Simulation summary

At the GW (G0W0 from r²SCAN) level, PbBi2S4 (R-3m) (-1% biaxial strain in the (0001) plane) shows a calculated E_g of 1.27 eV.
According to optB88-vdW, indium disilicate (In2Si2O7) (C2/m) (-1% [001] uniaxial strain) has a calculated E_g of 2.90 eV.
At the r²SCAN+rVV10 level, WNi4Al3 (I4/mmm) shows a calculated E_g of 0.00 eV.
At the GW (G0W0 from r²SCAN) level, ordered Hf0.5Zr0.5Si2C3 (Cm) (+2% equibiaxial strain in (001), other strain components zero) shows a calculated E_g of 1.09 eV.
At the PBEsol+DMFT level, TaAu6Ni (P4/mmm) shows a calculated E_g of 0.00 eV.
According to r²SCAN0, Ca2Cu2ZnO2S2 (I4/mmm) has a calculated E_g of 3.28 eV.
According to TM, C2H4FNS (P-1) (external pressure of 1 GPa) has a calculated E_g of 2.78 eV.
At the HSE06 level, Mg2HfGeO6 (R3) shows a calculated E_g of 5.94 eV.
According to HSE06, cadmium gallium telluride (CdGa2Te4) (P-42m) has a calculated E_g of 1.36 eV.
At the HSE06 level, chromium sulfide chloride (CrSCl) (Pmmn) (remark: doubtful) shows a calculated E_g of 1.69 eV.
According to HSEsol, PbCdSnTe3 (P3m1) ((0001)-plane biaxial strain: +1.2%) has a calculated E_g of 0.29 eV.
According to HSE06, plutonium (Pu) (Fddd) has a calculated E_g of 0.00 eV. As measured, it has a band gap of 0 eV (γ, orthorhombic, metallic, no gap).
At the HSE06 level, Cu2ZnGeS4 (P1) shows a calculated E_g of 1.63 eV. Experimentally, Cu2ZnGeS4 (wurtz-stannite, Pmn21) has a band gap of 2.02 eV (300 K, indirect, average or recommended value).
According to HSE06, CrHfCN (Fdd2) has a calculated E_g of 0.00 eV.
At the r2SCAN level, SrHfP2O8 (P-3) shows a calculated E_g of 4.90 eV.
At the DD-RSH-CAM level, RaMgPH (P3m1) shows a calculated E_g of 2.78 eV.
At the AM05 level, TiMnCo4 (F-43m) shows a calculated E_g of 0.00 eV.
According to HSE06+D3, ordered LuInSe0.5S2.5 (Cm) has a calculated E_g of 1.63 eV.
At the LDA level, Sb3Te4 (R-3m) (external pressure of 3 GPa) shows a calculated E_g of 0.00 eV.
According to HSE06, Cr2Pd3Pt5 (Pm) (ferromagnetic (001) planes stacked antiferromagnetically) has a calculated E_g of 0.00 eV.
At the MS0 level, Co3Ag4Cu (P2/m) shows a calculated E_g of 0.00 eV.
According to HSE06, Mg4Zn2S3Te3 (P3m1) (external pressure of 3 GPa) has a calculated E_g of 2.41 eV.
According to PBEsol, MgCoAgIn (P-42m) has a calculated E_g of 0.00 eV.
According to HSE06, lithium tetrachlorogallate (LiGaCl4) (I-4) (external pressure of 0.5 GPa) has a calculated E_g of 6.35 eV.
At the HSE06 level, MgCoPt2B (P4/mmm) shows a calculated E_g of 0.00 eV.
At the SCAN+rVV10 level, HfTi3CrC5 (R3m) shows a calculated E_g of 0.00 eV.
At the HSE06 level, HgGeSe (P2_1/m) shows a calculated E_g of 0.00 eV.
At the HSE06 level, IrRhPt4Al8 (P2/m) shows a calculated E_g of 0.00 eV.
According to LDA+SOC, FeCo2Ni9 (P4/mmm) (at 4 GPa) has a calculated E_g of 0.00 eV.
According to PBEsol, CaIrIn2 (Cmcm) (in the unit cell of SrIrIn2) has a calculated E_g of 0.00 eV.
At the HSE06 level, MgCoNi3O8 (R-3m) ((11-20)-plane biaxial strain: -3%) shows a calculated E_g of 0.00 eV.
At the HSE06 level, ordered Cu2CdGeSe0.5S0.5Te3 (Cm) shows a calculated E_g of 0.83 eV.